Calculated properties

Q: What does r2SCAN+U+rVV10 give for KLi2MnBr6 (P-1)?
A: The electron effective mass at 7° from the a axis is 11 mₑ.

Task: estimate the DFT-r2SCAN result for Ca2RhCu3 (R-3m) (remark: metallic, and in good metals electrons carry most of the heat).
Answer: B/G 2.42, longitudinal speed of sound 4.76 km/s, shear sound velocity 2.46 km/s, average sound velocity 2.75 km/s, T_Debye 319 K and minimal lattice thermal conductivity (k_min) 0.82 W/(m K)

Task: estimate the DFT-r2SCAN result for ordered CaIn4.5Ga0.5 (P4/mmm).
Answer: occupation n_4p per Ga atom 1.7 and Ga 4p-band center vs. EF (occupied states) -3.73 eV

Task: estimate the DFT-r2SCAN result for NiPtSi (Pnma).
Answer: occupation n_3d per Ni atom 8.9, Ni 3d-band center vs. EF (occupied states) -2.39 eV, occupation n_5d per Pt atom 9.0, Pt 5d-band center vs. EF (occupied states) -4.66 eV, occupation n_3p per Si atom 3.0 and Si 3p-band center vs. EF (occupied states) -5.14 eV

Task: estimate the DFT-r2SCAN result for Zn2Sn3O8 (C2/m).
Answer: average net Bader charge per Zn atom 1.35 e, average net Bader charge per Sn atom 2.54 e and average net Bader charge per O atom -1.29 e

Q: What does DFT-r2SCAN give for La2Ir5Ge4 (Fmmm)?
A: The nearest-neighbour Ir–Ge distance is 2.45 Å and the nearest-neighbour La–Ge distance is 3.27 Å.

Q: What does r2SCAN+rVV10 give for Ba3YAs3 (P21/c)?
A: The computed band gap is 1.60 eV.

Q: What does DFT-r2SCAN give for Na2PbPuF8 (Pmmm)?
A: The electron density-of-states effective mass is 10 mₑ, the effective DOS Nc (T = 300 K) is 8.2e+20 cm⁻³, the gap to the next-higher conduction band in the same spin channel is 0.26 eV, the separation between Ec↑ and Ec↓ is 0.93 eV, the mh* is 3.1 mₑ and the density of states effective mass of holes is 4.2 mₑ.

Task: estimate the r2SCAN+rVV10 result for Ca3Au2Bi2 (Cmmm).
Answer: nearest-neighbour spacing d(Au–Au) 2.76 Å, nearest-neighbour Au–Bi distance 2.96 Å, nearest-neighbour Ca–Au distance 3.05 Å and nearest-neighbour Ca–Bi distance 3.45 Å

Q: What does DFT-r2SCAN give for CuCo4FeSe8 (F-43m)?
A: The unsigned quadrupole coupling constant (QCC) of Co is 22.6 MHz, the max. NQR freq. (Co) is 4.85 MHz, the iron electric field gradient (Vzz) is -0.32 ×10²¹ V/m² and the electric field gradient asymmetry η at the iron nucleus is 0.00.

Task: estimate the DFT-r2SCAN result for HfNbB4 (P6/mmm).
Answer: PDOS(EF) of hafnium 5d orbitals per eV per atom of Hf 0.30, PDOS(EF) of niobium 4d orbitals per eV per atom of Nb 0.65 and PDOS(EF) of boron 2p orbitals per eV per atom of B 0.084

Task: estimate the r2SCAN+rVV10 result for La5Sn2N2 (P4/mmm).
Answer: plasma energy ħω_p 2.15 eV, rms electron group velocity at EF 3.83 ×10⁵ m/s, bulk resistivity × electron mean free path 42.1 ×10⁻¹⁶ Ω m², minimum plasma energy ħω_p 1.40 eV, maximum plasma energy ħω_p 2.44 eV and resistivity scaling figure of merit ρλ for the best axis 33.6 ×10⁻¹⁶ Ω m²